First-principles data

the study of a defect (r2SCAN, against HSE06's band edges) run on Th3P4-type trizirconium tetranitride, interstitial Si atom finished: defect formation energy at mid-gap under the most favorable growth conditions = 6.30 eV, interstitial formation energy at mid-gap (elemental reference) = 3.31 eV
r2SCAN+rVV10 run on In2Se2S (I41md), interstitial F finished: relaxation volume Ω_rel of an interstitial fluorine atom = -15.8 Å³, net cell magnetic moment change ΔM for one added F atom = 0.00 Bohr magnetons
HSE06 run on tetragonal NiRb₂O₂ (I4/mmm, no. 139) finished: calculated E_gap = 4.1 eV
r2SCAN run on monoclinic Tb₂C₃N₆ (C2/m, no. 12) finished: B_0 = 111 GPa
r2SCAN+rVV10 run on tetragonal Zn₂CaSi₂ (I4/mmm, no. 139) finished: ρ = 4.26 g/cm3, crystal binding energy relative to isolated atoms = 3.39 eV atom⁻¹, density of states at the Fermi energy = 0.151 per eV per atom
r2SCAN run on NiZr12Sn3O32 (I-42m), no spin finished: ρ = 6.25 g/cm3, crystal binding energy relative to isolated atoms = 6.73 eV atom⁻¹
r2SCAN run on hexagonal Bi₂OsHf₆(21-30) surface (P-62m, no. 189) finished: E_surf = 1.4 J m⁻²
r2SCAN run on monoclinic In₃Bi₂O₈ (Pm, no. 6) finished: magnetization M = 0.0 μ_B/atom